{"compound": "O_i near the a-SiO2/a-InGaZnO4 interface", "system": "0.4 Å into the amorphous InGaZnO4 from interface 2, bonded to 1 O + 1 Si at charge +1, bonded to 1 Si + 1 Zn at charge -2", "method": "TASK", "remark": "one site in one model; one charge is only metastable; the glass itself may hold the carrier; the defect moves or rebonds away from this site; the same calculation in HSE06 missed its lab check", "defect level (+1/0) above E_V of a-InGaZnO4 [eV]": -0.09}
{"compound": "an O vacancy near the interface of amorphous Al2O3 on amorphous InGaZnO4", "system": "0.4 Å into the amorphous Al2O3 from interface 2", "method": "hybrid DFT (HSE06)", "remark": "one site in one model; a metastable level; this method missed its lab check", "defect level (+1/0) above E_V of a-InGaZnO4 [eV]": 2.49}